hybrid DFT (HSE06) predicts that a neutral Rb interstitial in Rb2PdAgF6 [I4/mmm] (30-atom cell, from the pure elements) (remark: doubtful: it includes the strain energy of another functional's geometry) has an E_form of -0.4 eV.
r2SCAN+SOC predicts that lanthanum substituting for yttrium (La_{Y}) in rhombohedral YSc2Pd4Zn [#166] (1-in-4 replacement) has an average DOS within approximately ±0.4 eV of the Fermi level of 0.588 states/eV per atom.
PET-OMat-S (machine-learned potential) predicts that Ti5Sb3 [I4/mcm] has an E_f of -0.5 eV atom⁻¹.
sX-LDA predicts that a (001) thin film of InSn2 (t ≈ 7 Å, outermost Sn atoms replaced with Si) has a theoretical band gap of 0.0 eV.
rev-vdW-DF2 gives tetragonal BaZn2AlSn [#107] (remark: doubtful: it includes the strain energy of another functional's geometry) an E_f of -0.4 eV atom⁻¹.
hybrid DFT (HSE06) gives a neutral W vacancy (next to 3 Mo, 2 Nb and 3 W) in NbW4Mo [P3m1] (36-atom cell, from the pure elements) (remark: doubtful: it includes the strain energy of another functional's geometry) an E_form of 4.1 eV.
DFT (r2SCAN) predicts that Sr substituting for Y in YSeF [P-6m2] (1 in 8) has an a-axis length of 3.980 Å, a c of 4.102 Å, an avg. dopant–NN distance (3 neighbors) of 2.437 Å and a ΔV/V (per-atom volumes) of 2.670 %.
r2SCAN+D3(BJ) gives Hf4Se3STe4 [Cm] an E_f of -1.3 eV atom⁻¹.
DFT (r2SCAN) predicts that hafnium substituting for indium (Hf_{In}) in Ti2InN MAX phase (x_Hf = 25%) has an average DOS within approximately ±0.4 eV of the Fermi level of 0.614 states/eV per atom.
DFT-PBEsol predicts that hexagonal MnCo3 [#187] (remark: doubtful; without LO-TO splitting) has a highest-frequency Γ mode without LO–TO splitting of 307 cm^-1.
r2SCAN+D4 gives the (11-20) surface of NaHS [R3m] (19.9 Å film) an electron affinity χ of 1.8 eV.
mBEEF gives FeIr6Pt [P4/mmm] an average DOS within approximately ±0.4 eV of the Fermi level of 1.066 states/eV per atom, a DOS spin polarization near EF of 14.76 % and a largest local spin magnetic moment μ_spin of 3.192 μ_B.